We ran r2SCAN on an O vacancy near the interface of amorphous HfO2 on amorphous InGa3Zn2O8 (1.4 Å into the amorphous InGa3Zn2O8 from interface 1) (remark: one site in one model; one charge is only metastable; includes a wider rearrangement of the stack; a lower structure may be missing; the same calculation in HSE06 missed its lab check) and found that its transition level above valence band of amorphous InGa3Zn2O8 (+2/+1) is 3.26 eV.
When near-interfacial V_O defect with one H atom added, a-Al2O3 on a-InGa3Zn2O8 (at a depth of 5.2 Å in amorphous Al2O3 from interface 1) is calculated with r2SCAN (remark: one site in one model; the passivant doesn't stay bonded at the defect; the same calculation in HSE06 missed its lab check), the transition level above valence band of amorphous InGa3Zn2O8 (+3/+1) is 1.62 eV.